DFT-HSE06 run on Si dangling bond (backed by one Ge, one O and one Si) near the interface of HfO2/SiO2 on Si0.75Ge0.25(001) strained to Si, 0.6 Å into the Si0.75Ge0.25 from interface 1, the upper (001) face of Si0.75Ge0.25 against SiO2, total charge 0, reaction: Si-F + H2O → Si-OH + HF (remark: one path at one site in one model; more than one step, with one saddle converged; not checked against measurements) finished: Ea,rev = 1.37 eV
HSE06-D3(BJ)//r²SCAN+rVV10 run on Si(100) 2×1 with both atoms of every dimer bearing one Br, etch step (*Si)2(*SiBr)SiBr + H(g) → Si-H-Si, with the radical bridging the two atoms whose bond has parted (H• breaking the Si-Si back bond), 1.18 nm² cell (remark: this method missed its lab check on barriers; semilocal DFT tends to lower or remove radicals' barriers; the saddle covers only a later part of the step; the saddle covers only part of the step) finished: reverse reaction barrier = 0.28 eV
ωB97M-V//r²SCAN+rVV10 run on (0001) surface of GaN with three quarters of the topmost gallium atoms capped by OH and the remainder by H2O, etch step *Ga + *OH + HF(g) → *Ga-F + H2O(g) (HF turning OH into H2O), 1.05 nm² cell (remark: not checked against measurements; a higher saddle may lie on the way; the polar slab has an unscreened field; the saddle covers only a later part of the step; the saddle covers only part of the step; the surface is metastable, as it has a lower form) finished: reverse activation energy from the adsorbed products = 0.14 eV
RPBE run on Si dangling bond (Si₂O back-bonds) near the interface of SiO2 with Si0.75Ge0.25(001) strained to the Si lattice, 0.7 Å into the Si0.75Ge0.25 from interface 2, total charge 0, reaction: Si-H + H′2 → Si-H′ + HH′ (remark: one path at one site in one model; the products have a lower arrangement; the same calculation in HSE06 missed its lab check) finished: Ea,rev = 1.34 eV, reaction energy = 0.00 eV
HISS run on near-interfacial V_O in an amorphous HfO2/InGa3Zn2O8 bilayer, both layers amorphous, 0.7 Å into the amorphous InGa3Zn2O8 from interface 1, total charge +2, reaction: H in the O vacancy + H on a nearby anion → the vacancy + H2 (remark: one path at one site in one model; the H2 is bound to the site; the end is hardly a minimum; not checked against measurements) finished: Ea,rev = 0.03 eV
HSE06-D3(BJ)//r²SCAN+rVV10 run on AlN(0001), with three F for every four top Al atoms, etch step *AlF2 + HF(g) → *AlF2-F + H (on 1 N) (HF splitting its H-F bond), 1.00 nm² cell (remark: not checked against measurements; other bonds change too; the polar slab has an unscreened field; the product isn't quite the equation's) finished: Ea,rev = 0.84 eV
HSE06-D3(BJ)//r²SCAN+rVV10 run on α-cristobalite SiO2(101) with 4.9 single Si-OH groups per nm², reaction O-SiH(NMe2)2* + H2O → O-SiH(NMe2)(OH)* + HNMe2 (co-reactant's ligand exchange; following O-H* + SiH(NMe2)3 → O-SiH(NMe2)2* + HNMe2; the grafted Si is bonded to one O of the surface), 1.63 nm² cell (remark: r2SCAN+rVV10 missed its lab check on barriers; a higher saddle may lie on the way; other bonds change too; the by-product is still bonded) finished: reverse activation energy from the adsorbed products = 0.49 eV
RPBE//r²SCAN+rVV10 run on fluorinated (-111)-oriented slab of monoclinic ZrO2 with 18.0 × 10¹⁴ fluorine atoms per cm², ligand transfer F* + Hacac → acac* + HF, which hands acac to a top Zr atom (originally bonded to 5 F and 3 O), 1.33 nm² cell (remark: r2SCAN+rVV10 missed its lab check on barriers; other bonds change too; the barrier may be largely the molecule's release from another site; the starting site has a lower form; the surface is metastable, as it has a lower form) finished: reverse activation energy from the adsorbed products = 0.59 eV, overall activation energy with desorption included, taken as the largest climb from any state to a later one = 1.66 eV
rev-vdW-DF2//r²SCAN+rVV10 run on bare monoclinic HfO2(001), etch step *HfF2 + HF(g) → *HfF2-F + H (on 1 O) (HF splitting its H-F bond; once the site has reacted with 2 HF), 1.06 nm² cell (remark: not checked against measurements; a barrierless path may exist; a higher saddle may lie on the way; a lower path may exist; the product is barely a minimum; the saddle covers only a later part of the step; the saddle covers only part of the step; the saddle may be that of another motion; the surface is metastable, as it has a lower form) finished: reverse reaction barrier = 0.01 eV
RPBE run on near-interface Si dangling bond with three O back-bonds at SiO2/Si-strained Si0.5Ge0.5(001), 3.6 Å into the amorphous SiO2 from interface 2, total charge 0, reaction: Si• + H2O → Si-OH + H (remark: one path at one site in one model; an end point may not be fully relaxed; not checked against measurements) finished: Ea,rev = 0.63 eV
DFT-r2SCAN run on near-interfacial V_O in an amorphous HfO2/In3GaZn2O8 bilayer, both layers amorphous, 2.8 Å into the amorphous In3GaZn2O8 from interface 2, total charge +1, reaction: H in the O vacancy → the vacancy + H on a nearby anion (remark: one path at one site in one model; the products have a lower arrangement; not checked against measurements) finished: Ea,rev = 0.76 eV
DFT-HSE06 run on regular network O atom close to the interface of amorphous Al2O3 on amorphous InGaZnO4, 3.8 Å into the amorphous InGaZnO4 from interface 1, total charge +1, reaction: O-H → H on another O, sought towards the channel's middle (remark: one path at one site in one model; not checked against measurements) finished: Ea,rev = 1.16 eV
DFT-r2SCAN run on V_O near the m-HfO2(001)/a-SiO2 interface, 2.2 Å into the amorphous SiO2 from interface 1, total charge +1, reaction: among the atoms of Si-H-Si, a step that breaks Hf-O, Hf-O, Si-O, Si-O and Si-H and forms Si-Si and O-H (remark: one path at one site in one model; a more direct path may be much lower; may include a change elsewhere in the stack; the products have a lower arrangement; not checked against measurements) finished: Ea,rev = 1.14 eV
RPBE//r²SCAN+rVV10 run on surface-fluorinated α-Al2O3(0001), 15.3 F nm⁻², ligand transfer F* + Ga(CH3)3 → CH3* + GaF(CH3)2, which hands CH3 to a top Al atom (originally bonded to 3 O and 3 F), 1.37 nm² cell (remark: r2SCAN+rVV10 missed its lab check on barriers; other bonds change too) finished: reverse activation energy from the adsorbed products = 0.77 eV, overall activation energy with desorption included, taken as the largest climb from any state to a later one = 2.16 eV
DFT-r2SCAN run on a regular O atom near the interface of amorphous HfO2 on amorphous InGaZn4O7, 2.9 Å into the amorphous InGaZn4O7 from interface 2, total charge +1, reaction: O-H → H on another O, sought towards the channel's middle (remark: one path at one site in one model; not checked against measurements) finished: Ea,rev = 0.17 eV
DFT-r2SCAN run on threefold-coordinated As with a dangling bond, bonded to one As, one Ga and one In, near the interface of Al2O3 on the As-terminated In0.5Ga0.5As(001) surface, 1.3 Å into the In0.5Ga0.5As from interface 1, the upper As-terminated (001) face of In0.5Ga0.5As against Al2O3, total charge +1, reaction: As-H + H on an anion → bare As + H2 (remark: one path at one site in one model; a lower spin state wasn't relaxed; not checked against measurements) finished: Ea,rev = 1.27 eV
HSE06-D3(BJ)//r²SCAN+rVV10 with a ωB97M-V cluster correction run on otherwise H-covered Ge(001) with a (2×1) reconstruction, reaction Ge2H6(g) → GeH3* + GeH3* (dissociative adsorption; GeH3 goes to the Ge atom and GeH3 to the Si atom) at the two atoms of one dimer (bare Ge and bare Si), 2.56 nm² cell (remark: r2SCAN+rVV10 missed its lab check on barriers; other bonds change too; the product isn't quite the equation's) finished: Ea,rev = 1.46 eV
DFT-HSE06 run on near-interface Si dangling bond backed by three N, Si3N4 on the polar faces of Al0.25Ga0.75N, 1.0 Å into the amorphous Si3N4 from interface 2, the N face, (000-1), of Al0.25Ga0.75N against Si3N4, total charge 0, reaction: Si• + H2 → Si-H + H (remark: one path at one site in one model; the products have a lower arrangement; not checked against measurements) finished: Ea,rev = 0.12 eV, reaction energy = 0.45 eV
rev-vdW-DF2//r²SCAN+rVV10 run on pristine amorphous InGaZnO4 surface, etch step *GaF2 + HF(g) → *GaF2-F + H (on 1 O) (HF splitting its H-F bond; once the site has reacted with 2 HF), 1.16 nm² cell (remark: not checked against measurements; a lower path may exist; a surface atom is also pulled from its site; one patch of a glass that a learned potential made; other bonds change too; the product isn't quite the equation's) finished: reverse reaction barrier = 0.56 eV
RPBE run on regular Zr-O bond near the a-ZrO2/a-SiO2 interface, 2.1 Å into the amorphous ZrO2 from interface 1, total charge 0, reaction: Zr-O + H2O → Zr-OH + H-O (remark: one path at one site in one model; the bonds that change differ from those named; an end point may not be fully relaxed; may include a change elsewhere in the stack; more than one step, with one saddle converged; the path dips below its end; not checked against measurements) finished: Ea,rev = 0.48 eV
r²SCAN+rVV10 run on Ga DB (As_2O back-bonded) near Al2O3/GaAs(001) with Ga termination, 0.8 Å into the GaAs from interface 1, the upper cation-terminated (001) face of GaAs against Al2O3, total charge 0, reaction: Ga• + H2O → Ga-OH + H (remark: one path at one site in one model; the released atom ends up bonded, not free; an end point may not be fully relaxed; the products have a lower arrangement; not checked against measurements) finished: Ea,rev = 0.34 eV
rev-vdW-DF2//r²SCAN+rVV10 run on β-Si3N4(0001) passivated by 6.0 NH2 and 6.0 NH per nm², etch step (*N)2(*NH)Si(NH2) + HI(g) → (*N)2(*NH)SiI + NH3(g) (HI replacing NH2), 1.50 nm² cell (remark: r2SCAN+rVV10 missed its lab check on barriers; a higher saddle may lie on the way; the saddle covers only a later part of the step; the saddle covers only part of the step; the saddle may be that of another motion) finished: reverse activation energy from the adsorbed products = 1.22 eV
r²SCAN+rVV10 run on unsaturated bond on a C atom bonded to three Si atoms, close to the interface of Al2O3 on 4H-SiC(0001), 0.9 Å into the 4H-SiC from interface 2, the C face, (000-1), of 4H-SiC against Al2O3, total charge 0, reaction: C• + H2 → C-H + H (remark: one path at one site in one model; the released atom ends up bonded, not free; the products have a lower arrangement; the same calculation in HSE06 missed its lab check) finished: Ea,rev = 0.29 eV
RPBE run on Si dangling bond with two Si and one O back bonds near the interface of Si(001) with a HfO2/SiO2 stack, 0.6 Å into the Si from interface 1, the upper (001) face of Si against SiO2, total charge 0, reaction: Si-H → bare Si + H on a nearby anion (remark: one path at one site in one model; the products have a lower arrangement; the same calculation in HSE06 missed its lab check) finished: Ea,rev = 0.23 eV, reaction energy = 2.82 eV